Computed values

Crystal; Space group; Case; observed; Functional; Result
AgBiTe2; R3m; -; AgBiTe2 (room-temperature phase, hexagonal): density = 8.3 g/cm³ (298 K, not thermodynamically stable, X-ray); r2SCAN+rVV10; "theoretical density 7.71 g/cc; cohesive energy 2.85 eV atom⁻¹"
LiNaO4Te; P2/m, No. 10; -; -; r2SCAN+rVV10; "theoretical density 4.24 g/cc; cohesive energy 3.99 eV atom⁻¹"
Ag2RuOsO6; Imma; -; -; r²SCAN; "theoretical density 7.69 g/cc; cohesive energy 4.51 eV atom⁻¹; density of states at the Fermi energy 0.206 per eV per atom"
Cs2KAs; P4/mmm; -; -; GGA-PBE; "theoretical density 1.84 g/cc; energy above the lowest-energy combination of other phases 112 meV/atom; cohesive energy 1.50 eV atom⁻¹; density of states at the Fermi energy 0.67 per eV per atom"
NaRh2Sb2; I4/mmm; -; -; r²SCAN; "theoretical density 7.03 g/cc; cohesive energy 3.87 eV atom⁻¹; density of states at the Fermi energy 0.35 per eV per atom"
In3Mg; R-3m, No. 166; -; -; GGA-PBE; "theoretical density 5.98 g/cc; energy above the lowest-energy combination of other phases 15 meV/atom; cohesive energy 2.14 eV atom⁻¹; density of states at the Fermi energy 0.50 per eV per atom"
K2NiO3; C2/c, No. 15; -; -; r²SCAN; "theoretical density 3.45 g/cc; energy above the lowest-energy combination of other phases 33 meV/atom; cohesive energy 3.74 eV atom⁻¹"
Ba9Pd; P2_1/m, No. 11; -; -; r²SCAN; "theoretical density 3.72 g/cc; energy above the lowest-energy combination of other phases 47 meV/atom; cohesive energy 2.37 eV atom⁻¹; density of states at the Fermi energy 0.76 per eV per atom"
Br6NbRb2V; P-3m1, No. 164; -; -; r2SCAN+rVV10; "theoretical density 4.45 g/cc; energy above the lowest-energy combination of other phases 57 meV/atom; cohesive energy 3.68 eV atom⁻¹"
Ti3Bi; Pm-3m; no spin; -; r2SCAN+rVV10; "theoretical density 7.93 g/cc; cohesive energy 4.46 eV atom⁻¹; density of states at the Fermi energy 1.493 per eV per atom"
O4Ti3; Fd-3m, No. 227; -; -; r²SCAN; "theoretical density 4.47 g/cc; energy above the lowest-energy combination of other phases 137 meV/atom; cohesive energy 6.56 eV atom⁻¹; density of states at the Fermi energy 0.40 per eV per atom"
As2Cs2Pd; Cmcm, No. 63; -; -; GGA-PBE; "theoretical density 4.88 g/cc; cohesive energy 2.75 eV atom⁻¹"
Br6MnTi2; C2/m, No. 12; -; -; r2SCAN+U; "theoretical density 4.04 g/cc; energy above the lowest-energy combination of other phases -1 meV/atom"
Ga2MnS4; Pna2_1, No. 33; -; density = 3.54 g/cm³ (β, quenched from 950-1000 C, X-ray density); r²SCAN; "theoretical density 3.47 g/cc; energy above the lowest-energy combination of other phases 5 meV/atom; cohesive energy 3.87 eV atom⁻¹"
LiN2Ta; R-3m, No. 166; -; -; r²SCAN; "theoretical density 8.61 g/cc; energy above the lowest-energy combination of other phases 47 meV/atom; cohesive energy 6.01 eV atom⁻¹"
Cs2FeGeSe4; C2; -; -; r²SCAN; "theoretical density 4.22 g/cc; cohesive energy 3.41 eV atom⁻¹"
As2Cs2Pt; Cmcm, No. 63; -; -; GGA-PBE; "theoretical density 5.70 g/cc; cohesive energy 3.10 eV atom⁻¹"
LiRu3Si2; I4/mmm; -; -; GGA-PBEsol; "theoretical density 8.44 g/cc; density of states at the Fermi energy 0.72 per eV per atom"
B6Hf2U; P6/mmm, No. 191; -; -; GGA-PBE; "theoretical density 11.74 g/cc; energy above the lowest-energy combination of other phases -7 meV/atom; cohesive energy 7.16 eV atom⁻¹; density of states at the Fermi energy 0.39 per eV per atom"
BCs4I3S2; P-62m, No. 189; -; -; r²SCAN; "theoretical density 3.42 g/cc; energy above the lowest-energy combination of other phases 20 meV/atom; cohesive energy 3.32 eV atom⁻¹"
BaBeH4O4; I4cm, No. 108; -; -; r2SCAN+rVV10; "theoretical density 3.61 g/cc; energy above the lowest-energy combination of other phases 40 meV/atom; cohesive energy 4.58 eV atom⁻¹"
Sb3SiU4Zr; P-6c2, No. 188; -; -; GGA-PBE; "theoretical density 11.11 g/cc; energy above the lowest-energy combination of other phases 92 meV/atom; cohesive energy 5.20 eV atom⁻¹; density of states at the Fermi energy 2.42 per eV per atom"
Rb2OsO5; P63/mmc; -; -; GGA-PBE; "theoretical density 4.39 g/cc; energy above the lowest-energy combination of other phases -76 meV/atom; cohesive energy 4.58 eV atom⁻¹"
Ca3H2Pb; Cmcm, No. 63; -; -; GGA-PBE; "theoretical density 4.03 g/cc; energy above the lowest-energy combination of other phases -33 meV/atom; cohesive energy 2.80 eV atom⁻¹"